PBE0-D3(BJ)//ωB97X-D3(BJ) predicts that cleavage of the W(OH)–Cl bond in gas-phase WCl(OH) (remark: not checked against measurements; a ground state's spin is unsure) has a bond dissociation energy at 0 K of 4.84 eV.

r2SCAN+rVV10 predicts that the removal of one surface atom as SiH(g) on H-adsorbed Si(100) (θ = 6.8 H/nm², clean starting surface: p(2×2), buckled dimers) (simulation cell with a 1.18 nm² cross-section parallel to the surface) (remark: not checked against measurements; an upper bound) has a removal energy at the easiest site found, with any ligands taken from the surface of 6.92 eV.

B2GP-PLYP-D3(BJ)//ωB97X-D3(BJ) predicts that the gas-phase dissociation TaF4(NHMe) → TaF3(NHMe) + F (remark: not checked against measurements) has a bond dissociation energy at 0 K of 6.31 eV.

r2SCAN+rVV10//rev-vdW-DF2 gives CH3CCH3_ad → CH3CCH2_ad + H_ad on TiSi2(021) (C49 phase, Si termination, axes b > c > a) (remark: the same calculation in rev-vdW-DF2 missed its lab check) an Ea from the adsorbed reactant of 0.49 eV.

transition-state theory on ωB97M-V//PBE0-D3(BJ) gives the gas-phase reaction Rh(acac)3 + HF → RhF(acac)2 + Hacac (acac: acetylacetonato) (remark: not checked against measurements; the saddle lies below the separated products; the barrier from the reactants' complex may be much higher) a log10(k_obs/s⁻¹) under pseudo-first-order conditions, 100 Pa co-reactant, 200 °C of -7.0, a log10(k_obs/s⁻¹) under pseudo-first-order conditions, 100 Pa co-reactant, 300 °C of -5.2 and a log10(k_obs/s⁻¹) under pseudo-first-order conditions, 100 Pa co-reactant, 400 °C of -3.9.

PBE0-D3(BJ)//ωB97X-D3(BJ) gives gaseous SiMe3(NH2) (name: aminotrimethylsilane) (remark: not checked against measurements) a vertical IP of 8.98 eV and an adiabatic ionization potential of 8.55 eV.

PBE0-D3(BJ)//ωB97X-D3(BJ) gives the electron-induced dipolar dissociation of gaseous YH2(NH2) into YH2⁺ and NH2⁻ (remark: not checked against measurements) a thermochemical onset at 0 K of 9.91 eV.

rev-vdW-DF2 predicts that the decomposition of surface-bound ZnCl2 to surface-bound ZnCl and chlorine adatom on Ni(111) (remark: this method puts whole depositions too far uphill) has a reaction energy with each species adsorbed separately of -0.47 eV.

optB88-vdW//r2SCAN+rVV10 gives the reaction HfCp(OMe)3 → Hf(C5H5)(OMe)2* + OMe* (HfCp(OMe)3 = (cyclopentadienyl)trimethoxohafnium) at a full inhibitor layer of acetic acid (bound by AcOH → C2H3O2* + ½ H2; 7.6 per nm²), less one molecule per cell, on clean Ru(0001) (cell footprint 1.57 nm²) (remark: not checked against measurements; a product has no bond to the surface, and might desorb; the inhibitors move aside, over an unknown barrier) a reaction energy from the separated reactants to the adsorbed products of -0.57 eV.

G0W0 from r2SCAN + r2SCAN relaxation energies predicts that a Mg substitutional on Y (MgY) in YAl3N4 (yttrium aluminum nitride) in Cm (atomically ordered alloy) (remark: the host's gap may be too narrow; not converged with the cell's size; not checked against measurements) has an ε(1+/0) − Ev of 0.79 eV and an ε(0/1-) − Ev of 0.95 eV.

r2SCAN+rVV10 gives the reaction Al-O + CH3OH → Al-OCH3 + H-O of one molecule with one Al-O bond in Al2O3 (amorphous) (at one 1.73 Å bond picked for a low transition state, with the attacked Al bonded to 4 O, and the leaving O to 3 Al at angles of 127° and 134° to the bond, before the molecule comes) (remark: a learned potential made the glass) a Bader effective charge of the Al being attacked of 2.49 e and an AIM charge on the departing oxygen atom of -1.66 e.

B2GP-PLYP-D3(BJ)//ωB97X-D3(BJ) predicts that the reaction RhO2(g) + e⁻ → RhO⁺(g) + O⁻(g) + e⁻ (remark: not checked against measurements) has a thermochemical onset at 0 K of 12.08 eV.

DD-RSH-CAM predicts that a C substitutional on N (CN) in h-boron nitride in P63/mmc has a shortest C–B bond length, q = +1 of 1.55 Å, a magnitude of the C displacement from its lattice site for defect charge +1 of 0.01 Å, a shortest C–B bond length, q = 0 of 1.52 Å and a magnitude of the C displacement from its lattice site for defect charge 0 of 0.01 Å.

HSE06 predicts that O on N's site next to O on N's site in wurtzite AlN in P63mc (in its lowest form at each charge) (remark: the pair may not be bound; not checked against measurements) has a formation energy change ΔE_form at the VBM for defect charge +2 and a -1.5% hydrostatic change in cell volume of -20 meV, a formation energy change ΔE_form at the VBM for defect charge +2 and a +1.5% hydrostatic change in cell volume of 18 meV, a formation energy at -2% (001) biaxial strain relative to the unstrained crystal, charge state +2, Fermi level at the valence band maximum of -373 meV, a formation energy at +2% (001) biaxial strain relative to the unstrained crystal, charge state +2, Fermi level at the valence band maximum of 351 meV, a change in defect formation energy at -1% strain under uniaxial stress along [100] for charge state +2, most favorable orientation, Fermi level at the VBM of -76 meV and a change in defect formation energy at +1% strain under uniaxial stress along [100] for charge state +2, most favorable orientation, Fermi level at the VBM of 65 meV.

r²SCAN gives an O atom (bonded to 2 In and 1 Ga; 3.96 Å from the defect) at interstitial H (charge -1; as H on metal; nearest metals In at 1.9 Å, In at 1.9 Å, In at 2.9 Å, Zn at 3.3 Å and Ga at 3.4 Å) in In-Ga-Zn oxide (amorphous, 2:1:1 metal atomic ratio) (remark: not checked against measurements; a learned potential made the glass; usually not the lowest form at this charge; without the cell's charged background, about 0.2 eV higher per unit of positive charge; with the core hole its sign may differ) an O 1s XPS binding energy shift (initial-state approximation) referenced to the mean of all O sites in the defect-free film of 0.00 eV and an O 1s BE shift (initial state only, same atom, defective minus pristine) of 0.22 eV.

RPBE//rev-vdW-DF2 predicts that Pt(CH3)3Cp adsorbed on Si-terminated PtSi(011) (axes b < a < c) (remark: the same calculation in rev-vdW-DF2 missed its lab check) has a formation energy (against Pt(CH3)3Cp(g)) of 0.12 eV and a formation energy referenced to solid Pt and gas-phase CH4 and H2 of 10.20 eV.

rev-vdW-DF2 gives MoO2Br on Si-terminated Mo3Si(110) (remark: this method missed its lab check) a surface binding energy of the adsorbate, Eb (negative if bound) of -4.42 eV and a formation energy w.r.t. Mo(s) + HBr(g) + H2O(g) + H2(g) of -2.70 eV.

RPBE on r2SCAN geometries gives Si on Ru's site in amorphous Ru37Ta37N26 (mean over sites) (remark: not checked against measurements; a learned potential made the glass; only 2 sites gave a value) a substitutional formation energy referenced to bulk Si and bulk Ru of -0.38 eV.

rev-vdW-DF2 predicts that adsorbed CH2NH on ε-TaN(10-11) (N termination) (remark: this method missed its lab check on binding energies) has a G_ads (harmonic), 10 Pa, 200 °C of -1.98 eV, a G_ads (harmonic), 10 Pa, 300 °C of -1.71 eV and a G_ads (harmonic), 10 Pa, 400 °C of -1.44 eV.

PBEsol ΔSCF on r2SCAN+rVV10 geometries predicts that a Si atom (bonded to H and 3 Cl, and to N of the surface) of intact adsorbed SiHCl3 on bare TiN(100) surface (0.86 nm⁻² coverage) (remark: not checked against measurements; at best metastable, as a reacted form is lower) has a Si 2p3/2 CLS after adding the surface's pre-adsorption work function (ref. Si bonded to H and 3 Cl in SiHCl3 gas) of -4.68 eV.

DD-RSH-CAM gives Cr on Si's site in zinc-blende GeSi in F-43m (remark: may be too deep; less sure for a partly filled d or f shell; this method missed its lab check) an ε(0/1-) − Ev of 0.61 eV and an Ec − ε(0/1-) of 0.40 eV.

r2SCAN+rVV10 predicts that the reaction Al(NMe2)2* + F* → Al vacancy + AlF(NMe2)2(g) at a top Al atom (originally bonded to 5 F) on a-AlF3 (simulation cell with a 1.39 nm² cross-section parallel to the surface) (remark: not checked against measurements; one site of one small amorphous model) has an etch product desorption energy of 4.73 eV.

LAK on r2SCAN geometries gives an In atom (bonded to 5 O at 2.04 to 2.27 Å) in amorphous indium zinc oxide with an atomic In:Zn ratio of 5:1 (quenched sample no. 1, free of defects) (remark: such values missed their lab check, which had only other elements; a learned potential made the glass) a C_Q (e²qQ/h) of ¹¹⁵In of 274 MHz.

r2SCAN on r2SCAN+rVV10 geometries predicts that an N atom (in C6H18HfN3; bonded to 2 C and Hf) of the adsorbed product of the step Hf(NMe2)4 → Hf(NMe2)3* + NMe2* on bare monoclinic ZrO2(-111) (coverage 0.75 per nm²) (remark: the product may have lower forms) has a Bader charge on N in the ground state of -1.30 e, a Bader charge of N with the core hole (hole charge included) of -1.20 e and a Bader electrons gained by the adsorbate upon core-hole creation (overestimates the charge transfer) of 0.24.

rev-vdW-DF2 gives nickel incorporated at one Si lattice site 0.5 Å beneath the Si-terminated (112) surface of MoSi2 (tetragonal) (remark: this method missed its lab check on pure metals; metastable, as a structure with a displaced host atom lies lower) an energy of substituting an atom from ferromagnetic solid nickel for silicon, with the removed atom going to solid silicon of 0.23 eV and an E_seg (vs. equivalent site 4.4 Å deep, negative when this site is preferred) of -1.49 eV.

transition-state theory on rev-vdW-DF2//r2SCAN+rVV10 gives the reaction Hf(OtBu)4 → Hf(OtBu)3* + OtBu* (Hf(OtBu)4 = tetrakis(tert-butoxo)hafnium) on a-WO3 with 4.1 OH/nm² (W native oxide model) (1.46 nm² supercell, gas pressure 10 Pa) (remark: this method missed its lab check on sticking probabilities; a higher saddle may lie on the way; one patch of a glass that a learned potential made; with estimated vibrations) a log10 of the surface reaction rate constant relative to the adsorbed state, k in s⁻¹, T = 250 °C of 9.6.

r2SCAN with HSE06 band edges predicts that an Ir substitutional on Si (IrSi) in 3C-silicon carbide in F-43m has a lowest charge state that is stable of 0.00 e.

LDA gives Sc-doped tetragonal (P42/nmc) HfO2 with Sc on 6.25% of cation sites and compensating vacancies on 1.56% of O sites (in-plane lattice fixed to the polar phase's (111) plane at +2% biaxial strain, most stable orientation of this phase, one Hf30Sc2O63 special quasirandom structure) (remark: not checked against measurements; the tetragonal cell is distorted, and is tetragonal only on average) an ε∞ (mean) of 5.10.

ωB97M-V//ωB97X-D3(BJ) gives the dissociation of gaseous CHF2⁺ into CF2 and H⁺ (remark: not checked against measurements) a dissociation energy at 0 K of 7.47 eV.

HSE06 ΔSCF on r2SCAN+rVV10 geometries predicts that a Br atom (bonded to Ga of the surface) of reacted HBr (split into Br (on Ga) and H (on N)) on bare GaN(10-10) (coverage 1.01 per nm²) (remark: not checked against measurements; other products may be lower) has a Br 3d5/2 BE shift (reference: Br attached to H in HBr vapor) of -3.70 eV.

r²SCAN predicts that a Si vacancy near the interface of pseudomorphic Si0.5Ge0.5 on Si(001) (site with 4 bonded Si neighbours, 2.0 Å into Si from interface 1) (remark: one site in one model; a metastable level in HSE06; a nearby site is lower; a lower state of another sort isn't counted; the same calculation in HSE06 missed its lab check) has a (0/-1) charge transition level above the VBM of Si0.5Ge0.5 of 0.05 eV and a (-1/-2) charge transition level above the VBM of Si0.5Ge0.5 of 0.01 eV.

harmonic transition-state theory on r2SCAN+rVV10//rev-vdW-DF2 predicts that the elementary step ScBr2* → ScBr* + Br* at the Al/Sc-terminated (111) surface of Al3Sc (remark: the same calculation in rev-vdW-DF2 missed its lab check on barriers) has a 200 °C forward rate constant, log10(k/s⁻¹) of 1.6, a 300 °C forward rate constant, log10(k/s⁻¹) of 3.5, a 400 °C forward rate constant, log10(k/s⁻¹) of 4.8 and a log10 of the reverse rate coefficient in s⁻¹ per surface site at 300 °C, for unit coverages of the reacting species of 11.2.